D019 WIr3, niobium atom occupying a tungsten lattice site (NbW), sublattice concentration 1/6 by PBEsol → cell length a 5.495 angstrom, unit cell dimension c 4.389 angstrom, mean distance between the dopant and its 12 nearest neighbours 2.742 angstrom, per-atom volume change ΔV/V0 0.362 %
monoclinic Mg3ZnO4 (space group C2/m, No. 12) by r2SCAN → cell length a 17.95 angstrom, unit cell dimension b 3.480 angstrom, unit cell dimension c 6.014 angstrom
cubic perovskite cesium strontium fluoride, oxygen atom occupying a fluorine lattice site (OF), sublattice concentration 1/21 by HSE06 → cell length a 4.790 angstrom, mean distance between the dopant and its 2 nearest neighbours 2.501 angstrom, per-atom volume change ΔV/V0 0.092 %
monoclinic Hf2TiMoSi2 (space group P21/m, No. 11) by r2SCAN → cell length a 6.927 angstrom, unit cell dimension b 3.536 angstrom, unit cell dimension c 8.217 angstrom, theoretical density 9.192 g/cm^3, ⟨dNN⟩ 2.603 angstrom, conventional-cell β 90.23 °
rhombohedral Ti4MnSe8 (space group R-3m, No. 166), phosphorus atom occupying a selenium lattice site (PSe) (3-fold site), sublattice concentration 1/16 by PBEsol → cell length a 7.000 angstrom, unit cell dimension c 18.67 angstrom, mean distance between the dopant and its 3 nearest neighbours 2.399 angstrom, per-atom volume change ΔV/V0 -0.435 %
hexagonal NbAu2 (space group P6/mmm, No. 191), lithium atom occupying a niobium lattice site (LiNb), sublattice concentration 1/9 by r2SCAN → cell length a 4.660 angstrom, unit cell dimension c 2.748 angstrom, mean distance between the dopant and its 14 nearest neighbours 2.994 angstrom, per-atom volume change ΔV/V0 0.100 %
hexagonal BiPO4 (space group P3121) by r2SCAN → cell length a 7.003 angstrom, unit cell dimension c 6.473 angstrom [experimental value: a = 6.97, c = 6.47 Å (hexagonal)]
tetragonal Na3CoO2 (space group P42/mnm, No. 136), magnesium atom occupying a sodium lattice site (MgNa) (11-fold site), sublattice concentration 1/24 by HSE06 → cell length a 9.344 angstrom, unit cell dimension c 4.635 angstrom, mean distance between the dopant and its 2 nearest neighbours 1.978 angstrom, per-atom volume change ΔV/V0 -0.166 %
trigonal Al4PAsSb2 (space group P3m1, No. 156), titanium atom occupying an aluminum lattice site (TiAl) (next to 1 As and 3 Sb), sublattice concentration 1/36 by r2SCAN → cell length a 4.141 angstrom, unit cell dimension c 13.72 angstrom, mean distance between the dopant and its 4 nearest neighbours 2.624 angstrom, per-atom volume change ΔV/V0 0.192 %
orthorhombic Rb4HCl3 (space group Cmmm, No. 65) by r2SCAN → cell length a 9.213 angstrom, unit cell dimension b 13.01 angstrom, unit cell dimension c 4.601 angstrom
cubic Ba4Fe3PbO12 (space group Im-3m, No. 229), calcium atom occupying a barium lattice site (CaBa), sublattice concentration 1/8 by r2SCAN → cell length a 8.017 angstrom, mean distance between the dopant and its 12 nearest neighbours 2.767 angstrom, per-atom volume change ΔV/V0 -1.401 %
BaLu2O4 (space group Fd-3m), Hf substituting for Lu, 12.5% Hf by r2SCAN → cell length a 9.777 angstrom, mean distance between the dopant and its 6 nearest neighbours 2.126 angstrom, per-atom volume change ΔV/V0 -0.329 %
monoclinic AgZn2GaSe4 (space group Pm, No. 6) by r2SCAN → cell length a 6.748 angstrom, unit cell dimension b 4.000 angstrom, unit cell dimension c 7.108 angstrom
beta-indium monoselenide (space group P63/mmc, No. 194), cadmium atom occupying a selenium lattice site (CdSe), sublattice concentration 1/16 by r²SCAN+D3(BJ) → cell length a 4.035 angstrom, unit cell dimension c 16.77 angstrom, mean distance between the dopant and its 3 nearest neighbours 2.903 angstrom, per-atom volume change ΔV/V0 -0.877 %
rhombohedral Sc8CAs3S3 (space group R-3m, No. 166), silicon atom occupying an arsenic lattice site (SiAs), sublattice concentration 1/6 by r2SCAN → cell length a 7.427 angstrom, unit cell dimension c 18.44 angstrom, mean distance between the dopant and its 6 nearest neighbours 2.636 angstrom, per-atom volume change ΔV/V0 0.145 %
tetragonal AgCd2AlO4 (space group I-42m, No. 121) by HSE06 → cell length a 5.104 angstrom, unit cell dimension c 8.848 angstrom, theoretical density 6.103 g/cm^3, ⟨dNN⟩ 1.953 angstrom, smallest interatomic separation 1.769 angstrom
monoclinic Ti5VC2N4 (space group Cm, No. 8) by r2SCAN → cell length a 9.947 angstrom, unit cell dimension b 2.997 angstrom, unit cell dimension c 8.480 angstrom
hexagonal CaZn (space group P63/mmc, No. 194), magnesium atom occupying a calcium lattice site (MgCa), with 25% magnesium by r2SCAN → cell length a 4.365 angstrom, unit cell dimension c 12.62 angstrom, mean distance between the dopant and its 6 nearest neighbours 2.793 angstrom, per-atom volume change ΔV/V0 -9.397 %
monoclinic NbWMoSe6 (space group Cm, No. 8) by r²SCAN+D3(BJ) → cell length a 12.89 angstrom, unit cell dimension b 3.363 angstrom, unit cell dimension c 10.06 angstrom
tetragonal CoNi2Cu2Al5 (space group P4mm, No. 99) by r2SCAN → cell length a 2.885 angstrom, unit cell dimension c 14.59 angstrom
tetragonal La2Sc4Ge3O2 (space group I4/mmm, No. 139), carbon atom occupying an oxygen lattice site (CO), sublattice concentration 1/6 by r2SCAN → cell length a 4.354 angstrom, unit cell dimension c 23.77 angstrom, mean distance between the dopant and its 4 nearest neighbours 2.184 angstrom, per-atom volume change ΔV/V0 1.240 %
tetragonal Mg2AgAlTe4 (space group I-42m, No. 121) by r2SCAN → cell length a 6.432 angstrom, unit cell dimension c 12.48 angstrom
trigonal Ni3Cu3Al2 (space group P3m1, No. 156) by r2SCAN → cell length a 2.614 angstrom, unit cell dimension c 16.07 angstrom
AgBSe2, gallium atom occupying a boron lattice site (GaB) in a sheet, sublattice concentration 1/8 by HSE06 → cell length a 4.547 angstrom, unit cell dimension b 7.537 angstrom, z_max − z_min of the atomic positions 3.716 angstrom, mean distance between the dopant and its 3 nearest neighbours 2.390 angstrom, per-atom area change ΔA/A0 1.879 %
trigonal Ru3IrCo3 (space group P3m1, No. 156), nickel atom occupying a cobalt lattice site (NiCo) (site 1 of 6), with 16.7% nickel by PBEsol → cell length a 2.641 angstrom, unit cell dimension c 28.68 angstrom, mean distance between the dopant and its 12 nearest neighbours 2.596 angstrom, per-atom volume change ΔV/V0 0.199 %
tetragonal Zr8CN7 (space group P4/mmm, No. 123) by r2SCAN → cell length a 4.601 angstrom, unit cell dimension c 9.211 angstrom
monoclinic In7P5Sb2 (space group Cm, No. 8) by r2SCAN → cell length a 7.452 angstrom, unit cell dimension b 4.299 angstrom, unit cell dimension c 24.87 angstrom
zirconium triselenide, antimony atom occupying a selenium lattice site (SbSe) (3-fold site) in a sheet, with 16.7% antimony by r2SCAN → cell length a 3.699 angstrom, unit cell dimension b 5.469 angstrom, z_max − z_min of the atomic positions 6.847 angstrom, mean dopant–nearest-neighbour distance 2.626 angstrom, per-atom area change ΔA/A0 -2.397 %
cubic NiGaSn (space group F-43m, No. 216), silicon atom occupying a gallium lattice site (SiGa), sublattice concentration 1/8 by r2SCAN → cell length a 5.899 angstrom, mean distance between the dopant and its 4 nearest neighbours 2.483 angstrom, per-atom volume change ΔV/V0 -0.609 %
w-aluminum nitride, sodium atom occupying an aluminum lattice site (NaAl), sublattice concentration 1/24 by r2SCAN → cell length a 3.129 angstrom, unit cell dimension c 5.002 angstrom, mean distance between the dopant and its 4 nearest neighbours 2.196 angstrom, per-atom volume change ΔV/V0 1.884 %
Y3Pt2Si3 (space group Cmcm) by r2SCAN → cell length a 4.267 angstrom, unit cell dimension b 10.34 angstrom, unit cell dimension c 14.21 angstrom, theoretical density 7.857 g/cm^3, ⟨dNN⟩ 2.667 angstrom, smallest interatomic separation 2.472 angstrom
RaCo2F6 (space group P-31m) by PBEsol → cell length a 5.349 angstrom, unit cell dimension c 5.754 angstrom